| Crystal | Space group | Case | Method | Incompressibility [GPa] |
|---|---|---|---|---|
| Al6Cu2CoRu | P3m1, no. 156 | - | SevenNet-0 (machine-learned potential) | 121 |
| ZnTa2 | Fmmm, no. 69 | - | PET-MAD-S 1.6 (machine-learned potential) | 164 |
| IrAu7 | Fm-3m | - | SevenNet-l3i5 (machine-learned potential) | 167 |
| YPtP | P-6m2 | - | PET-OMat-S (machine-learned potential) | 124 |
| Au8Fe3 | C2/m, no. 12 | constrained to the Fe3Pd8 lattice | DFT-r2SCAN | 297 |
| MnVSrP2 | I-4m2, no. 119 | - | PET-OMat-S (machine-learned potential) | 56 |
| Pr2HfN2S2 | I4/mmm | - | MACE-MPA-0 (machine-learned potential) | 106 |
| YSeS | Cm, no. 8 | - | DFT-PBEsol | 69 |